Computed values

Ni(CO)4 adsorbed on Si-terminated NiSi2(111) precovered with 15.6 Ni per nm², surface cell area 1.15 nm²; r²SCAN+rVV10//rev-vdW-DF2 (remark: the same calculation in rev-vdW-DF2 missed its lab check on clean surfaces; an adsorbed state may be short-lived; it may split as it lands; it binds differently on the clean surface); change in adsorption energy from the clean surface (positive if weaker): -1.09 eV
near-interface Ge_Ga in an a-HfO2/a-InGa3Zn2O8 stack, 0.6 Å into the amorphous InGa3Zn2O8 from interface 2, at a site bonded to 4 O, Fermi level at the VBM of amorphous InGa3Zn2O8, against Ge and α-Ga; HSE06 (remark: one site in one model; includes a wider rearrangement of the stack; not converged with the cell's size; a hybrid's energy for a metal is a doubtful reference; not checked against measurements); formation energy (charge +1): -1.72 eV
uncovered (0001) face of titanium, surface Ti atom (bonded to H and 9 Ti; 0.1 Å below the adsorbate-free surface's top heavy atom) beside reacted EtOH (split into C2H5O (on Ti) and H (on Ti)), at a coverage of 0.84/nm²; RPBE ΔSCF on r²SCAN+rVV10 geometries (remark: its lab check passed, but had no case like this; other products may be lower); core-level Ti 2p3/2 binding energy (from the Fermi level, calibrated to one measured line): 453.63 eV; core-level Ti 2p3/2 binding-energy shift (relative to the substrate's own line): -0.10 eV
clean (100) surface of silicon with p(2×2) ordering of buckled dimers, N atom (bonded to 2 H and C, and to Si of the surface) of intact adsorbed EtNH2, at a coverage of 0.85/nm²; HSE06 ΔSCF on r²SCAN+rVV10 geometries (remark: not checked against measurements); core-level N 1s binding-energy shift (relative to N bonded to 2 H and C in gaseous EtNH2): 1.59 eV
subsurface N interstitial in Cu(110), 1.8 N atoms/nm², lowest-energy site 2.15–4.3 Å below the surface; rev-vdW-DF2; vibrational frequency of N in the fixed host (lowest of three modes): 489 cm⁻¹; vibrational frequency of N in the fixed host (middle of three modes): 504 cm⁻¹; vibrational frequency of N in the fixed host (highest of three modes): 507 cm⁻¹
amorphous mixed oxide of indium, gallium and zinc in the atomic proportions 2:2:1, O atom (neighbours Ga at 1.89 Å (which has 4 O), Zn at 2.00 Å (4 O), Ga at 2.03 Å (5 O), In at 2.24 Å (6 O)), defect-free, melt-quenched sample 7, broadened by 1 eV, energy scale aligned to the experimental peak of ZnO; r²SCAN with half a core hole (remark: such values missed their lab check; a learned potential made the glass); onset of the O K-edge absorption (where the cross-section reaches 0.25 Mb): 532.72 eV; centroid of the O K-edge absorption (over 528 to 548 eV): 538.90 eV; peak energy of the O K-edge absorption (1st of 3 peaks): 536.0 eV; peak energy of the O K-edge absorption (2nd of 3 peaks): 538.4 eV; peak energy of the O K-edge absorption (3rd of 3 peaks): 542.5 eV
zinc-blende CdTe (F-43m), Cl on Te's site next to Na on Cd's site, charge 0, C3v symmetry, local vibrational mode: the 2nd highest of 2, 2-fold degenerate; r²SCAN (remark: the cell may be too small; may lie within the host's longitudinal optical band); harmonic wavenumber: 161 cm-1; harmonic wavenumber (64-site cell, one k-point): 160 cm-1
CHCHO* → C2H2* + O* on Ir(100); rev-vdW-DF2 (remark: this method missed its lab check); activation barrier from the adsorbed reactant: 0.90 eV
SiH4* → SiH3* + H* on the Si-terminated CoSi2(111) surface with 0.7 iPr-DAD/nm² preadsorbed, 1.49 nm² cell, iPr-dad: 1,4-diisopropyl-1,4-diazabutadiene; RPBE//rev-vdW-DF2 (remark: DFT didn't follow the whole path; the reactant is unbound in this method, so this means little); activation barrier from the adsorbed reactant: 0.46 eV
cubic ZnS, interstitial Mn atom; DD-RSH-CAM; distance from the Mn atom to its nearest neighbour, S (charge +2): 2.36 Å; distance from the Mn atom to its nearest neighbour, S (charge +1): 2.34 Å
a-In-Zn-O (cation ratio In:Zn = 5:1), In atom (bonded to 5 O at 2.11 to 2.17 Å), pristine, quenched model 7; r²SCAN with semicore states (remark: such values missed their lab check, which had only other elements; a learned potential made the glass); quadrupole coupling C_Q of ¹¹⁵In: 213 MHz
one F atom on free-standing graphene with a four-atom hole (one C and its three neighbours) whose 6 rim atoms each carry one H, at its landing spot on the sheet; r²SCAN+rVV10; harmonic wavenumber of the guest with the sheet held still (highest mode): 582 cm-1; harmonic wavenumber of the guest with the sheet held still (2nd highest mode): 320 cm-1; harmonic wavenumber of the guest with the sheet held still (3rd highest mode): 250 cm-1
alpha-Al2O3 (R-3c), Ge on Al's site next to Ge on Al's site, in its lowest form at each charge; HSE06 (remark: the pair may not be bound; not checked against measurements); lowest principal value of the elastic dipole (positive if it expands the crystal) (charge +2, Fermi level at the valence band top): 0.8 eV; middle principal value of the elastic dipole (positive if it expands the crystal) (charge +2, Fermi level at the valence band top): 1.1 eV; highest principal value of the elastic dipole (positive if it expands the crystal) (charge +2, Fermi level at the valence band top): 16.4 eV
amorphous In-Ga-Zn oxide (In:Ga:Zn = 10:1:1), O atom (neighbours Zn at 1.88 Å (which has 3 O), In at 2.18 Å (5 O), In at 2.29 Å (6 O), In at 2.36 Å (6 O); 2.85 Å from the defect) at an O vacancy (charge +2; the missing O was bonded to 2 In and 1 Zn; nearest metals In at 2.4 Å, Zn at 2.5 Å, In at 2.6 Å, In at 3.3 Å and In at 3.6 Å), 1 eV broadening, energy scale calibrated to ZnO's measured peak; LAK with a full core hole on r²SCAN geometries (remark: such values missed their lab check; a learned potential made the glass; the structure isn't a minimum in HSE06; includes a lasting rearrangement of the glass); onset of the O K-edge absorption (where the cross-section reaches 0.25 Mb): 530.78 eV; centroid of the O K-edge absorption (over 528 to 548 eV): 538.15 eV; peak energy of the O K-edge absorption (1st of 2 peaks): 533.6 eV; peak energy of the O K-edge absorption (2nd of 2 peaks): 538.0 eV
NiCl2 adsorbed on Ni/Si-terminated NiSi(111) precovered with 3.5 N(CH3)2 per nm², 1.16 nm² cell; RPBE//rev-vdW-DF2 (remark: the same calculation in rev-vdW-DF2 missed its lab check on clean surfaces; the layer rearranges into a higher form than its reference, and a lower one may exist; it may split as it lands); adsorption energy (negative if bound): -1.44 eV; change in adsorption energy from the clean surface (positive if weaker): 1.50 eV
amorphous SiO2 with 4.1 OH per nm², surface O atom (bonded to H and Si, and to Al of the adsorbate; 0.5 Å below the adsorbate-free surface's top heavy atom) beside the adsorbed product of the step O-H* + O-AlBr2* → (O)2AlBr* + HBr (earlier: AlBr3 monomer binds at O-H and loses Br as HBr), coverage 0.69 per nm²; PBEsol ΔSCF on r²SCAN+rVV10 geometries (remark: its lab check passed, but had no case like this; one small patch, and a learned potential made the glass; the surface is metastable, as it has a lower form; the product may have lower forms); core-level O 1s binding energy (from the vacuum level of the adsorbate-free surface, calibrated to one measured line): 540.18 eV; core-level O 1s binding-energy shift (relative to the substrate's own line): 2.02 eV